DFT results

Within DFT (LDA), HfMnRhTi [P4mm] (remark: without LO-TO splitting) is found to have a highest Γ-point phonon frequency of 329 1/cm.
Within PET-OMat-S (machine-learned potential), AsB2In2N2Sb [Cm] (remark: without LO-TO splitting) is found to have a highest Γ-point phonon frequency of 854 1/cm.
NiSiTa [F-43m] (external pressure of 5 GPa) was studied in HSE12s (remark: without LO-TO splitting), where its highest Γ-point phonon frequency equals 328 1/cm.
wolframite-type scandium niobate (biaxially strained by +1% in the (001) plane) was studied in DFT-PBEsol (remark: without LO-TO splitting), where its highest Γ-point phonon frequency equals 796 1/cm.